DFT results

B6P (boron subphosphide) (Pmna)
functional: r2SCAN meta-GGA
crystal density: 2.53 g/cm³
energy above the lowest-energy combination of other phases: 210 meV per atom
cohesive energy per atom: 5.91 eV/atom
measured: B6P (boron carbide type, R-3m): density 2.597 g/cm³ (300 K, X-ray)

KTi2F7 (I4/mmm)
functional: r²SCAN+U
crystal density: 3.49 g/cm³
energy above the lowest-energy combination of other phases: 54 meV per atom

BaPt2O5 (C2/c)
functional: r2SCAN meta-GGA
crystal density: 8.18 g/cm³
energy above the lowest-energy combination of other phases: 20 meV per atom
cohesive energy per atom: 4.75 eV/atom

La4Zn5P (P21/m)
functional: r2SCAN meta-GGA
crystal density: 6.15 g/cm³
energy above the lowest-energy combination of other phases: 34 meV per atom
cohesive energy per atom: 3.28 eV/atom
N(EF): 0.85 per eV per atom

Ga3ZrO6 (C2/m)
functional: r2SCAN meta-GGA
crystal density: 4.75 g/cm³
energy above the lowest-energy combination of other phases: 143 meV per atom
cohesive energy per atom: 5.50 eV/atom

Ag2CoGe2Te5 (R-3m)
functional: r²SCAN+rVV10
crystal density: 7.01 g/cm³
energy above the lowest-energy combination of other phases: 98 meV per atom
cohesive energy per atom: 3.21 eV/atom
N(EF): 0.20 per eV per atom

YSc2Ge (Pnma), spin-unpolarized
functional: r2SCAN meta-GGA
crystal density: 4.32 g/cm³
cohesive energy per atom: 4.57 eV/atom
N(EF): 1.227 per eV per atom

Zn2In2Se5 (C2)
functional: r²SCAN+rVV10
crystal density: 5.38 g/cm³
energy above the lowest-energy combination of other phases: 16 meV per atom
cohesive energy per atom: 3.20 eV/atom